NaYAs2O7 (C2) (ε = +2% along [100], all other strain components zero) was studied in r2SCAN, where its average nearest-neighbour interatomic distance equals 1.789 Å and its largest As–ligand distance in the first coordination shell equals 1.768 Å.
VAg2 (P6/mmm) was studied in LDA (remark: not the ground state; doubtful), where its mean atomic volume equals 15.0 Å³ per atom.